Compound	System	Theory	Remark	C_Q (e²qQ/h) of ⁷¹Ga [MHz]	Electric field gradient asymmetry parameter
amorphous In-Ga oxide (In:Ga = 1:5)	Ga atom (bonded to 4 O; to 5 O without the defect; 2.05 Å from the defect) at an O vacancy (charge +2; the missing O was bonded to 1 In and 2 Ga; nearest metals Ga at 2.1 Å, Ga at 2.4 Å, In at 2.5 Å, Ga at 3.6 Å and Ga at 3.6 Å)	DFT-r2SCAN	such values missed their lab check; a learned potential made the glass; includes a lasting rearrangement of the glass	-8.8	0.55
amorphous Ga2O3	Ga atom (bonded to 5 O; 3.58 Å from the defect) at interstitial H (charge -1; as H on metal; nearest metals Ga at 1.5 Å, Ga at 2.6 Å, Ga at 3.4 Å, Ga at 3.4 Å and Ga at 3.5 Å)	DFT-r2SCAN	such values missed their lab check; a learned potential made the glass; usually not the lowest form at this charge	-9.1	0.62